DFT results

bixbyite In₂O₃, germanium–zinc defect pair (Ge(In)–Zn(In)), charge +1, spin 1/2, on the In site with 6 O at a mean 2.18 Å and the In site with 6 O at a mean 2.19 Å, about C1 symmetry, nucleus: In with 6 O at 2.11 to 2.27 Å, 2.27 Å from the atom with the most spin | HSE06 hybrid DFT (remark: a lower, rearranged state exists; the isotropic part lacks core polarization) | Fermi contact hyperfine parameter a of ¹¹⁵In: -84.3 MHz | axial component of the ¹¹⁵In hyperfine tensor, (A∥ − a_iso)/2: -1.48 MHz
zinc-blende InP, indium-on-phosphorus antisite defect, charge -1, spin 1/2, about Cs symmetry, nucleus: In with 3 P at 2.56 to 2.61 Å and 1 In at 2.65 Å, 2.65 Å from the atom with the most spin, mean of 2 alike | PBEsol on HSE06 geometries (remark: the isotropic part lacks core polarization) | Fermi contact hyperfine parameter a of ¹¹⁵In: 128 MHz | axial component of the ¹¹⁵In hyperfine tensor, (A∥ − a_iso)/2: 16.1 MHz